First-principles data

Within r2SCAN meta-GGA, anatase TiO₂ (I41/amd) doped with Ta on 6.25% of the Ti sites (1.8×10²¹ cm⁻³) (periodic array of neutral dopants, at the undoped r2SCAN lattice) (remark: not checked against measurements) is found to have a mean linear lattice strain if the cell were freed of 0.305 %, a lattice strain along c if the cell were freed of -0.098 %, a lattice strain perpendicular to c if the cell were freed of 0.507 %, a linear lattice strain per dopant density of 1.67 Å³ and a calculated change in the band gap from the dopants' lattice strain alone of -0.036 eV.
Within ωB97X-D3(BJ), gaseous Co(acac)(C2H4)⁻ (doublet, anion of: (acetylacetonato)(ethylene)cobalt) is found to have a zero-point energy of 4.447 eV.
An O atom (bonded to 3 Ga; 2.81 Å from the defect) at an O vacancy holding two H (charge 0; as two H on metals; the missing O was bonded to 3 Ga; nearest metals Ga at 1.7 Å, Ga at 2.1 Å, Ga at 2.9 Å, Ga at 3.2 Å and Ga at 3.5 Å) in amorphous Ga2O3 was studied in LAK on r2SCAN geometries (remark: such values missed their lab check; a learned potential made the glass), where its quadrupole coupling C_Q of ¹⁷O equals 5.58 MHz.
Within r2SCAN meta-GGA, nickel diffusing by the vacancy mechanism in tantalum nitride (TaN) [P-62m] (on Ta's site, paired with a vacancy of Ta) is found to have a Bader charge of Ni (at the transition state) of 0.43 e, a magnetic moment of Ni (at the transition state) of 0.73 μB, a relaxation volume (at the transition state) of 2.5 Å³ and a shortest Ni-N distance (at the transition state) of 1.91 Å.
Within HSE06 hybrid DFT, Hᵢ-Sc_Zr in baddeleyite (ZrO₂) (charge -1, spin 1/2, about C1 symmetry, nucleus: H with 1 O at 0.98 Å and 1 Sc at 2.27 Å, part of the defect, 2.6 Å from the atom with the most spin) (remark: this charge is never the stable one) is found to have an isotropic ¹H hyperfine coupling a of -2.31 MHz, an axial ¹H hyperfine coupling b (A∥ = a + 2b) of -3.55 MHz, a net spin on the atom (in its Voronoi cell) of 0.060 electrons, a net s spin on the atom (in its PAW sphere) of -0.001 electrons and a net p spin on the atom (in its PAW sphere) of 0.002 electrons.
The O atom (of those within 4 Å) whose 1s level changes most at interstitial H (charge -1) in amorphous In-Ga-Zn-O (In:Ga:Zn = 1:3:2) was studied in LAK on r2SCAN geometries (remark: such values missed their lab check; a learned potential made the glass; some sites aren't minima in HSE06; some sites include a lasting rearrangement of the glass; most sites probably have a lower form), where its size of the quadrupole coupling C_Q of ¹⁷O (mean over the 3 sites where it's bonded to 1 In, 2 Ga and 1 Zn) equals 2.15 MHz, its size of the quadrupole coupling C_Q of ¹⁷O (mean over the 6 sites where it's bonded to 1 In, 1 Ga and 1 Zn) equals 3.97 MHz and its size of the quadrupole coupling C_Q of ¹⁷O (mean over the 4 sites where it's bonded to 1 In, 1 Ga and 2 Zn) equals 2.69 MHz.
The band of the symmetric O-C stretch of CH bonded to two O (one mode per cell) at the reacting site after the step O-Ru(C5H5)* + HCOOH → O-Ru(O2CH)* + CpH (earlier: RuCp2 binds at O-H and loses Cp as CpH) on (101) surface of α-cristobalite SiO₂ with 4.9 Q³ silanols/nm² (1.6 nm² cell) was studied in DFT (PBEsol) (remark: not checked against measurements; the product may have lower forms), where its infrared intensity (per cell, field normal to the surface) equals 11 km/mol.
Within G0W0@ωB97X-D3(BJ)//ωB97X-D3(BJ), gaseous CoCl2(NMe3) (name: dichloro(trimethylamine)cobalt) (remark: not checked against measurements) is found to have a binding energy of occupied level 19 (counted from the highest, with levels of like energy grouped) of 14.2 eV, a binding energy of occupied level 20 (counted from the highest, with levels of like energy grouped) of 14.5 eV, a binding energy of occupied level 21 (counted from the highest, with levels of like energy grouped) of 14.8 eV, a binding energy of occupied level 22 (counted from the highest, with levels of like energy grouped) of 15.3 eV, a binding energy of occupied level 23 (counted from the highest, with levels of like energy grouped) of 15.3 eV and a binding energy of occupied level 24 (counted from the highest, with levels of like energy grouped) of 17.2 eV.
Within r2SCAN meta-GGA, V_O near the a-La₂O₃/a-SiO₂ interface (5.9 Å into the amorphous SiO2 from interface 1, total charge 0, reaction: Si-Si + H2O → Si-OH + H-Si) (remark: one path at one site in one model; not checked against measurements) is found to have an energy of the initial state relative to the neutral site alone and H2O in the gas of -0.42 eV, an energy of the transition state relative to the neutral site alone and H2O in the gas of 0.70 eV and an energy of the final state relative to the neutral site alone and H2O in the gas of -1.67 eV.
An O atom (bonded to 2 In and 1 Ga; 3.90 Å from the defect) at interstitial H (charge -1; as H on metal; nearest metals Ga at 1.5 Å, Ga at 2.7 Å, Ga at 2.8 Å, Ga at 3.2 Å and Zn at 3.3 Å) in low-density amorphous structure of InGaZnO₄ at 5.53 grams per cubic centimetre was studied in HSE06 on r2SCAN geometries (remark: such values missed their lab check; a learned potential made the glass; usually not the lowest form at this charge; includes a lasting rearrangement of the glass), where its quadrupole coupling C_Q of ¹⁷O equals 5.63 MHz.
Within rev-vdW-DF2, the reaction Ru(CH2CHCHCH2)(PhEt)* + O* → Ru(CH2CHCHCH)(PhEt)* + OH* on Ru(0001) precovered with 7.5 O per nm² (1.59 nm² cell, PhEt: ethylbenzene) (remark: the barrier may be far too high, as the path may not begin at the reactant's lowest pose) is found to have a C-H distance in the transition state (breaking bond) of 1.45 Å, a H-O distance in the transition state (forming bond) of 1.17 Å, a magnitude of the transition state's imaginary frequency (rigid slab) of 1179 cm-1, a net Bader charge on the adsorbate in the transition state of -0.32 e and a zero-point correction to the forward barrier of -0.14 eV.
Within transition-state theory with Eckart tunneling on ωB97M-V//ωB97X-D3(BJ), the gas-phase protolysis Co(EtCp)2 + N2H4 → Co(NH2NH)(EtCp) + EtCpH (EtCpH: 1-ethylcyclopentadiene) (remark: this method missed its lab check on rates) is found to have a log10 of the reaction probability per collision (100 °C, high-pressure limit) of -22.8, a log10 of the reaction probability per collision (200 °C, high-pressure limit) of -19.2, a log10 of the reaction probability per collision (300 °C, high-pressure limit) of -16.8 and a log10 of the reaction probability per collision (400 °C, high-pressure limit) of -15.1.
SiH₂I₂ on silicon-terminated tetragonal MoSi₂(112) with a pre-existing C₆H₆ coverage of 1.8 per nm² (1.65 nm² cell) was studied in optB88-vdW//rev-vdW-DF2 (remark: the same calculation in rev-vdW-DF2 missed its lab check on clean surfaces), where its adsorption energy (negative if bound) equals -0.85 eV.
Within optB88-vdW//rev-vdW-DF2, CHNC(ads) → CH(ads) + CN(ads) on mixed-terminated (Al/Ru) RuAl(110) (remark: not checked against measurements) is found to have a reaction energy (each species adsorbed separately) of -0.92 eV.
Within r2SCAN on r2SCAN+rVV10 geometries, Zr substituting for Al at the 180° domain wall on (21-30) in wurtzite AlN (an IDB* with a kink every 2½ cells, whose step moves those kinks, charge +1, one defect per 123 Å² of wall) (remark: not checked against measurements; uncorrected for its images' field, which can attract the wall) is found to have a barrier for the wall to step through the defect (easier direction) of 1.012 eV, a barrier for the wall to step through the defect (harder direction) of 1.021 eV, a highest overall climb for the wall to pass the defect (easier direction) of 1.576 eV and a highest overall climb for the wall to pass the defect (harder direction) of 1.576 eV.
Within HSE06 hybrid DFT, Mg on Si's site next to a vacancy of C in 4H-SiC [P63mc] (in its lowest form at each charge) (remark: not checked against measurements) is found to have a relaxation volume (charge -1, Fermi level at the valence band top) of 4.4 Å³, a relaxation volume (charge -1, Fermi level at the conduction band bottom) of 4.0 Å³, a slope of the formation energy with tensile biaxial strain in the (001) plane (charge -1, Fermi level at the valence band top) of 11 meV/%, a slope of the formation energy with tensile strain under uniaxial stress along [100] (charge -1, Fermi level at the valence band top, minimum over orientations) of -11 meV/% and a slope of the formation energy with tensile strain under uniaxial stress along [100] (charge -1, Fermi level at the valence band top, maximum over orientations) of 35 meV/%.